Computed values

When PtY₄AsTe₂ (space group No. 10) is calculated with r2SCAN+rVV10, the nearest neighbours (Y–Pt) is 2.81 Å, the nearest neighbours (Y–As) is 2.87 Å and the nearest neighbours (Y–Te) is 3.11 Å.
We ran r2SCAN+U+rVV10 on cesium nickel gold oxide (Cs₂NiAuO₄) (space group No. 43) and found that its nearest neighbours (Ni–O) is 1.78 Å, its nearest neighbours (Au–O) is 1.99 Å and its nearest neighbours (Cs–O) is 2.78 Å.
We ran r2SCAN on UNiSb2 (space group P4/nmm) and found that its nearest neighbours (Ni–Sb) is 2.57 Å, its nearest neighbours (U–Ni) is 3.09 Å and its nearest neighbours (Sb–Sb) is 3.10 Å.
When calcium copper uranium sulfide (Ca₂CuUS₅) (space group No. 36) is calculated with r2SCAN, the nearest neighbours (Cu–S) is 2.28 Å, the nearest neighbours (U–S) is 2.56 Å and the nearest neighbours (Ca–S) is 2.78 Å.
When cesium rubidium neptunium fluoride (CsRb₂NpF₈) (space group No. 119) is calculated with r2SCAN, the nearest neighbours (Np–F) is 2.19 Å, the nearest neighbours (Rb–F) is 2.88 Å and the nearest neighbours (Cs–F) is 2.93 Å.
When rubidium copper uranium sulfide (RbCuUS₄) (space group No. 2) is calculated with r2SCAN, the nearest neighbours (S–S) is 2.17 Å, the nearest neighbours (Cu–S) is 2.21 Å, the nearest neighbours (U–S) is 2.54 Å and the nearest neighbours (Rb–S) is 3.19 Å.
When potassium calcium iodide (K₂Ca₃I₈) (space group No. 12) is calculated with r2SCAN+rVV10, the nearest neighbours (Ca–I) is 3.08 Å and the nearest neighbours (K–I) is 3.46 Å.
We ran r2SCAN on CuTiSiAs (space group No. 129) and found that its nearest neighbours (Cu–As) is 2.50 Å, its nearest neighbours (Cu–Cu) is 2.50 Å, its nearest neighbours (Si–Si) is 2.50 Å and its nearest neighbours (Ti–As) is 2.65 Å.
When BaTbPuO6 (space group P-31c) is calculated with r2SCAN, the nearest neighbours (Pu–O) is 2.00 Å, the nearest neighbours (Tb–O) is 2.28 Å and the nearest neighbours (Ba–O) is 2.72 Å.
We ran r2SCAN+U on barium cobalt osmium oxide (Ba₄CoOs₂O₁₂) (space group No. 166) and found that its nearest neighbours (Os–O) is 1.84 Å, its nearest neighbours (Co–O) is 2.11 Å and its nearest neighbours (Ba–O) is 2.81 Å.
We ran r2SCAN on barium nickel hafnium sulfide (BaNiHfS₃) (space group No. 63) and found that its nearest neighbours (Ni–S) is 2.26 Å, its nearest neighbours (Hf–S) is 2.54 Å and its nearest neighbours (Ba–S) is 3.07 Å.
We ran r2SCAN+rVV10 on HgBiSbS₄ (space group No. 12) and found that its nearest neighbours (Hg–S) is 2.36 Å, its nearest neighbours (Sb–S) is 2.49 Å and its nearest neighbours (Bi–S) is 2.62 Å.
When lanthanum tantalum oxide (LaTa₃O₉) (space group No. 12) is calculated with r2SCAN, the nearest neighbours (Ta–O) is 1.89 Å and the nearest neighbours (La–O) is 2.61 Å.
When strontium nickel zinc phosphide (Sr₂NiZn₂P₃) (space group No. 194) is calculated with r2SCAN, the nearest neighbours (Ni–P) is 2.32 Å, the nearest neighbours (Zn–P) is 2.42 Å and the nearest neighbours (Sr–P) is 3.05 Å.
When scandium ruthenium germanide (ScRu₂Ge₂) (space group No. 139) is calculated with r2SCAN, the nearest neighbours (Ru–Ge) is 2.40 Å and the nearest neighbours (Sc–Ru) is 3.18 Å.
We ran r2SCAN+rVV10 on Rb3Y2ScS6 (space group C2/m) and found that its nearest neighbours (Sc–S) is 2.64 Å, its nearest neighbours (Y–S) is 2.75 Å and its nearest neighbours (Rb–S) is 3.26 Å.
We ran r2SCAN on Ta₃V₃Rh₂ intermetallic (space group No. 25) and found that its nearest neighbours (V–V) is 2.45 Å, its nearest neighbours (Ta–V) is 2.46 Å, its nearest neighbours (Ta–Ta) is 2.52 Å, its nearest neighbours (Ta–Rh) is 2.73 Å and its nearest neighbours (V–Rh) is 2.74 Å.
We ran r2SCAN on Sc₆NS₅ (space group No. 12) and found that its nearest neighbours (Sc–N) is 2.29 Å and its nearest neighbours (Sc–S) is 2.57 Å.
When potassium aluminum phosphide (K₃Al₂P₃) (space group No. 11) is calculated with r2SCAN+rVV10, the nearest neighbours (Al–P) is 2.34 Å and the nearest neighbours (K–P) is 3.20 Å.
We ran r2SCAN+rVV10 on C₁₄H₁₈Cl₂N₂ (space group No. 5) and found that its nearest neighbours (H–N) is 1.03 Å, its nearest neighbours (C–H) is 1.08 Å, its nearest neighbours (C–C) is 1.38 Å and its nearest neighbours (H–Cl) is 2.04 Å.
When Zr₃Rh₂ intermetallic (space group No. 123) is calculated with r2SCAN, the nearest neighbours (Zr–Rh) is 2.81 Å and the nearest neighbours (Zr–Zr) is 3.12 Å.
We ran r2SCAN on Cu₇Zn₅ intermetallic (space group No. 8) and found that its nearest neighbours (Cu–Zn) is 2.51 Å and its nearest neighbours (Cu–Cu) is 2.52 Å.
When yttrium scandium zirconium antimonide (YScZr₂Sb₂) (space group No. 107) is calculated with r2SCAN, the nearest neighbours (Zr–Zr) is 2.99 Å, the nearest neighbours (Y–Sb) is 3.04 Å and the nearest neighbours (Sc–Sb) is 3.05 Å.
When nickel indium zirconium sulfide (NiInZrS₃) (space group No. 2) is calculated with r2SCAN, the nearest neighbours (Ni–S) is 2.25 Å, the nearest neighbours (Zr–S) is 2.56 Å and the nearest neighbours (In–S) is 2.96 Å.